Computed values

The (001) surface of Ir2Rh in Immm (4.0 Å film) was studied in v2-sregTM, where its calculated band gap equals 0.00 eV.